[r²SCAN] Cs4Mg2Zn2As3P [Fmm2]: formation energy from the elements = -0.68 eV/atom
[HSE06] Heusler MgSnNi2: formation energy from the elements = -0.33 eV/atom
[WC] BaZnO2 [Cmcm, No. 63] (remark: doubtful: it includes the strain energy of another functional's geometry): formation energy from the elements = -2.08 eV/atom
[MACE-MPA-0 (machine-learned potential)] Sr2RuRhFe2Si4 [C222]: volume per atom = 17.7 Å^3/atom